First-principles data

Rb₂NaMnH₆ [P-3m1], neutral vacancy on the manganese sublattice, 60-atom cell, from the pure elements by HSE06 (remark: doubtful: it includes the strain energy of another functional's geometry) -> formation energy 1.77 eV
WMoSSe₃ [P2/m], two-dimensional crystal, 1 layer by optB88-vdW -> electron effective mass 0.47 electron masses